First-principles data

| Crystal | Case | Theory | Remark | Shortest nonbonded distance from adsorbate Si to surface S [Å] |
|---|---|---|---|---|
| SiH3(NMe2) adsorbed on Ge(100)-(2×1), with one SH and one H on each dimer, and every SH on the same side of the row | non-dissociative adsorption, θ = 0.78 nm⁻² | r2SCAN+rVV10 | at best metastable, as a reacted form is lower in r2SCAN+rVV10 | 3.60 |